DFT results

[PBEsol+U] Zr2SnTiO8 in I-42m: calculated minimum direct energy gap = 2.221 eV
[SevenNet-l3i5 (machine-learned potential)] Cd2Cu2S3Se in Cm: volume = 22.5 Å3/atom
[r2SCAN meta-GGA] ordered Cd0.75Zn0.25Se in P21: shortest Se–neighbor distance in the first coordination shell = 2.457 Å, longest Se–X distance (X = first-shell neighbor) = 2.675 Å
[DFT (PBE)] ordered Ga0.75Al0.25N in Amm2: electron effective mass = 0.20 m_e
[DFT (PBE)] CdFeOS in R3m, -1.5% uniaxial strain along [0001] (remark: doubtful: the average over energy may be far from the value at the Fermi level itself, and can even change the other way): density of electronic states g(E) within roughly 0.2 eV on either side of the Fermi level = 0.668 states/eV per atom
[DFT (PBE)] Na2LiSc3S6 in P2/m, pressurized to 20 GPa: volume = 15.4 Å3/atom
[DFT (PBE)] In2BNAs2 in P3m1: density of electronic states g(E) within roughly 0.2 eV on either side of the Fermi level = 0.129 states/eV per atom
[PBE+D3(BJ)] CsAuF2 in R-3m (remark: doubtful): hole effective mass (harmonic mean over directions) = 2.048 m_e
[SevenNet-0 (machine-learned potential)] Zn6O4SeS in P-3m1: frequency of the lowest Γ-point optical mode (negative values denote imaginary frequencies) = 34.76 cm^-1
[PBE+D3(BJ)] ordered InSe0.75S0.25 in Cm, (100) biaxial strain, ε = +3%: a-axis length = 16.26 Å, lattice parameter b = 4.119 Å, c-axis length = 7.131 Å, ρ = 5.119 g/cm3, mean nearest-neighbour (NN) spacing = 2.642 Å, shortest Se–neighbor distance in the first coordination shell = 2.677 Å
[DFT (PBEsol)] TiNbTa2Si8 in C222: density of electronic states g(E) within roughly 0.4 eV on either side of the Fermi level = 0.317 states/eV per atom
[HSE06@PBE] ordered W0.25Mo0.75Se2 in Pmm2, uniaxial strain ε = +2.25% along [100]: calculated minimum direct energy gap = 1.580 eV
[DFT (PBE)] ordered Si0.5Sn0.5 in P63/mmc: bulk modulus B = 59 GPa
[r2SCAN meta-GGA] B2 IrAl, pressurized to 2 GPa: volume = 13.3 Å3/atom
[DFT (PBEsol)] HfSn2S5Se, sheet, +2.4% biaxial strain in its plane: elastic strain energy = 11.20 meV atom⁻¹, mean in-plane 2D stress (positive = tensile) = 1.887 N/m
[PET-MAD-S 1.6+D3(BJ) (machine-learned potential)] ordered InP0.6Sb0.4 in R3m: volume = 28.7 Å3/atom
[PET-OMat-S (machine-learned potential)] ScFeAl2O6 in P-3m1 (remark: not the ground state): volume = 10.3 Å3/atom
[r2SCAN meta-GGA] ordered Sn3P0.5As1.5 in R-3m, fixed Cd6PAs3 cell (remark: doubtful): density of electronic states g(E) within roughly 0.2 eV on either side of the Fermi level = 0.344 states/eV per atom
[r2SCAN+rVV10] Pb2GaSbO6 in P4/mmm, (100) biaxial strain, ε = +2%: elastic strain energy = 9.522 meV atom⁻¹, average in-plane stress (tensile positive) = 5.906 GPa
[PBE+D3(BJ)] periclase (MgO): direction-averaged optical dielectric constant = 3.152, static refractive index n(0) averaged over directions = 1.776, birefringence Δn (ne − no) = 0.000 [lab value: electronic permittivity = 3.01, refractive index = 1.735 (periclase, at 589 nm)]
[r2SCAN meta-GGA] Mn2NiV6O18 in P-1: maximum local spin moment = 4.380 Bohr magnetons
[DFT (PBE)] Nb4V2BC4 in C2/m: net magnetization = 0.00 Bohr magnetons per atom
[DFT (PBE)] Al2B2N3As in Pmm2, on the lattice of Al2B2N3P: electron effective mass = 0.32 m_e
[optB86b-vdW] ScAlO3 in R3c, +0.8% biaxial strain in the (0001) plane: calculated minimum direct energy gap = 4.814 eV